surface-hydroxylated m-ZrO$_2$(001) (7.5 OH_br/nm²), N atom (in C9H24N3Zr; bonded to 2 C and Zr, and to Zr of the surface) of the adsorbed product of the step O-H* + Zr(NEtMe)4 → O-Zr(NEtMe)3* + HNEtMe, coverage 0.93 per nm² | HSE06 ΔSCF on r2SCAN+rVV10 geometries (remark: not checked against measurements; the product may have lower forms) | N 1s binding energy shift relative to N bonded to 2 C and Zr in gas-phase TEMAZ: 0.00 eV
SiO2 on the polar faces of Al0.25Ga0.75N, N atom (bonded to 1 H at 1.01 Å, 1 Al at 1.91 Å and 2 Ga at 1.97 Å; bonded to the added H; 6.1 Å into the Al0.25Ga0.75N from the interface at the N face (000-1) of Al0.25Ga0.75N) at interstitial H (charge +1; 5.1 Å into the Al0.25Ga0.75N from the interface at the N face (000-1) of Al0.25Ga0.75N) in a stack | PBEsol ΔSCF on HSE06 geometries (remark: atoms' shifts narrowly missed their lab check; one small model of the interface) | N 1s core-level shift relative to the mean binding energy inside defect-free Al$_{0.25}$Ga$_{0.75}$N: 1.09 eV | N 1s ΔBE (initial-state part, ref. mean BE inside Al$_{0.25}$Ga$_{0.75}$N without the defect): 0.70 eV | final-state contribution to the N 1s binding-energy shift relative to the mean line inside defect-free Al$_{0.25}$Ga$_{0.75}$N: 0.39 eV
(0001) surface of β-Si$_3$N$_4$ with NH$_2$ and NH coverages of 6.0 and 6.0 nm⁻², N atom (in a molecule with no bond to the surface; bonded to 2 N; accepting an H bond from N) of intact adsorbed benzotriazole, coverage 0.67 per nm² | HSE06 ΔSCF on r2SCAN+rVV10 geometries (remark: not checked against measurements) | core-level N 1s binding-energy shift (relative to N bonded to 2 N in gaseous benzotriazole): -1.69 eV
amorphous SiO$_2$ layer between (001)-oriented TaN electrodes with an additional 4.0 oxygen atoms per square nanometre, N atom (bonded to 6 Ta at 2.19 to 2.32 Å; 3.2 Å from the defect's centre; 2.2 Å into the electrode from the electrode's outer plane) at an N vacancy (4.4 Å into the electrode from the electrode's outer plane) in a stack | r2SCAN ΔSCF (remark: atoms' shifts narrowly missed their lab check; one small model of the interface) | N 1s BE shift vs. the same atom without the defect: -0.58 eV
amorphous Ta$_2$O$_5$ layer between (001)-oriented TiN electrodes with an additional 5.2 oxygen atoms per square nanometre, N atom (bonded to 4 Ti at 1.95 to 2.04 Å; 2.8 Å from the defect's centre; in the electrode's outer plane) at interstitial O (1.8 Å into the amorphous Ta2O5 from the electrode's outer plane) in a stack | PBEsol ΔSCF on r2SCAN geometries (remark: atoms' shifts narrowly missed their lab check; one small model of the interface; includes a wider rearrangement of the stack; atoms move off their sites) | N 1s BE shift vs. the same atom without the defect: -0.62 eV | initial-state term of ΔE$_B$(N 1s) relative to the same atom in the defect-free model: -0.60 eV | final-state term of ΔE$_B$(N 1s) relative to the same atom in the defect-free model: -0.02 eV
clean W(110), N atom (in C12H30MoN4; bonded to C and Mo, and to W of the surface; one of 2 alike) of reacted Mo(NtBu)2(NMe2)2 (split into C10H24MoN3 (on W) and C2H6N (on W)), coverage 0.67 per nm² | RPBE ΔSCF on r2SCAN+rVV10 geometries (remark: not checked against measurements; other products may be lower) | core-level N 1s binding-energy shift (relative to N bonded to C and Mo in gaseous Mo(NtBu)2(NMe2)2, after adding the adsorbate-free surface's work function): -0.35 eV
clean diamond C(100)(2×1), symmetric-dimer reconstruction, N atom (in C4H12NSi; bonded to 2 C and Si) of reacted SiMe3(NMe2) (split into C4H12NSi (on C) and CH3 (on C)), coverage 0.99 per nm² | HSE06 ΔSCF on r2SCAN+rVV10 geometries (remark: not checked against measurements; other products may be lower) | N 1s binding energy shift vs. N bound to 2 C and Si in gas-phase DMATMS: 0.27 eV
Si3N4 on the polar faces of Al0.25Ga0.75N, N atom (bonded to 4 Si at 1.73 to 1.93 Å; 5.0 Å from the defect's centre; 5.5 Å into the amorphous Si3N4 from the interface at the metal face (0001) of Al0.25Ga0.75N) at an N vacancy (charge +3; 3.7 Å into the amorphous Si3N4 from the interface at the N face (000-1) of Al0.25Ga0.75N) in a stack | HSE06 ΔSCF (remark: atoms' shifts narrowly missed their lab check; one small model of the interface; includes a wider rearrangement of the stack; atoms move off their sites; a bond of the stack has broken; includes this model's interface dipole) | N 1s core-level shift relative to the mean binding energy inside defect-free Al$_{0.25}$Ga$_{0.75}$N: 2.97 eV
(001)Si/Si$_2$N$_2$O structure, N atom (bonded to 3 Si at 1.69 to 1.75 Å; 2.9 Å from the defect's centre; 3.6 Å into the amorphous Si2N2O from the interface) at an N vacancy (charge +1; 4.6 Å into the amorphous Si2N2O from the interface) in a stack | HSE06 ΔSCF (remark: atoms' shifts narrowly missed their lab check; one small model of the interface) | N 1s core-level shift with respect to the mean binding energy in the interior of a-Si$_2$N$_2$O without the defect: 0.69 eV
Ru(0001), with a quarter layer of O in hcp hollows (2×2), N atom (bonded to O and Co) of intact adsorbed Co(CO)3(NO), coverage 0.99 per nm² | PBEsol ΔSCF on r2SCAN+rVV10 geometries (remark: not checked against measurements) | N 1s BE shift (adsorbate-free surface WF added, ref. N bound to O and Co in Co(CO)$_3$(NO) gas): -2.84 eV
SiO$_2$-on-Si$_3$N$_4$ structure, N atom (bonded to 3 Si at 1.68 to 1.75 Å; 2.7 Å from the defect's centre; 1.4 Å into the amorphous Si3N4 from the interface) at an N dangling bond (backed by two Si) with Se in place of the N (charge -2; 3.7 Å into the amorphous Si3N4 from the interface) in a stack | HSE06 ΔSCF (remark: atoms' shifts narrowly missed their lab check; one small model of the interface; atoms move off their sites) | N 1s core-level shift with respect to the mean binding energy in the interior of a-Si$_3$N$_4$ without the defect: -2.67 eV
wurtzite GaN (space group P63mc), interstitial Ir, charge +3, atom: N with 4 Ga at 2.00 to 2.07 Å and 1 Ir at 2.22 Å, 2.2 Å from the defect | r2SCAN ΔSCF (remark: such values missed their lab check) | N 1s core-level shift (CLS) referenced to the ideal bulk crystal: 1.78 eV | initial-state component of the nitrogen 1s XPS chemical shift, referenced to the defect-free host: 2.11 eV | final-state relaxation contribution to the N 1s BE shift from the perfect-lattice value: -0.33 eV
aluminum nitride, Y$_{\mathrm{Al}}$–N$_{\mathrm{i}}$ complex, charge -1, atom: N with 1 N at 1.49 Å, 2 Al at 1.76 to 1.87 Å and 1 Y at 2.19 Å, part of the defect | HSE06 ΔSCF on r2SCAN geometries (remark: such values missed their lab check) | N 1s core-level shift (CLS) referenced to the ideal bulk crystal: -0.93 eV
am-InGaZnO$_4$ with a surface OH concentration of 6.9 per nm², N atom (in C12H29N3Ta; bonded to C and Ta) of the adsorbed product of the step O-H* + Ta(NtBu)(NEt2)3 → O-Ta(NtBu)(NEt2)2* + HNEt2, coverage 0.86 per nm² | PBEsol ΔSCF on r2SCAN+rVV10 geometries (remark: not checked against measurements; one small patch, and a learned potential made the glass; the surface is metastable, as it has a lower form; the product may have lower forms) | core-level N 1s binding-energy shift (relative to N bonded to C and Ta in gaseous Ta(NtBu)(NEt2)3): -0.56 eV
clean Al(111), N atom (bonded to 2 C and Zr) of intact adsorbed ZrCp(NMe2)3, coverage 0.91 per nm² | PBEsol ΔSCF on r2SCAN+rVV10 geometries (remark: not checked against measurements; partly dissociated, with a bond stretched by over 18%; the hole is probably overscreened in this small cell; a charge-transfer final state, so the main line may lie higher) | core-level N 1s binding-energy shift (relative to N bonded to 2 C and Zr in gaseous ZrCp(NMe2)3, a mean over 3 such atoms, after adding the adsorbate-free surface's work function): -0.42 eV
Al$_2$SiO$_5$ on (0001) GaN, N atom (bonded to 1 Si at 1.89 Å and 3 Ga at 1.95 to 1.98 Å; bonded to the added Si; 1.6 Å into the GaN from the interface at the Ga face (0001) of GaN) at a Ga dangling bond (backed by three N) with Si in place of the Ga (charge 0; 0.7 Å into the GaN from the interface at the Ga face (0001) of GaN) in a stack | HSE06 ΔSCF (remark: atoms' shifts narrowly missed their lab check; one small model of the interface) | N 1s core-level shift relative to the mean binding energy inside defect-free GaN: 0.20 eV